Computed values

According to HSE, Mn2CoO6 (space group C2/m) (remark: not the ground state) has a maximum local spin moment of 2.806 μ_B. According to r²SCAN, the (010) surface of SrAgCrTe3 (space group P21/m) (8.4 Å film) has a maximum local spin moment of 3.429 μ_B. According to r²SCAN, the (11-20) face of NiAgCu5 (space group R3m) (3.9-Å-thick slab) has a maximum local spin moment of 0.768 μ_B. According to PBEsol+U, a thin (010)-oriented layer of RbCo3O6 (thickness: approx. 13 Å, indexing: ordered cell, substitution: Ir for outermost Co) has a maximum local spin moment of 3.175 μ_B. According to GGA-PBEsol, the (010) face of double perovskite La2CoPtO6 (11.6-Å-thick slab) has a maximum local spin moment of 2.518 μ_B. At the GGA-PBEsol level, the (10-10) face of VMoF6 (space group R-3) (4.5-Å-thick slab) shows a maximum local spin moment of 1.952 μ_B. At the r²SCAN level, SrV2O5 (space group P2_1/m) shows a maximum local spin moment of 0.766 μ_B. At the r²SCAN+D3(BJ) level, an As atom occupying a Se lattice site (site 4 of 4) in VMo2NbSe8 (space group P-6m2) (sublattice concentration 1/24) shows a maximum local spin moment of 1.137 μ_B.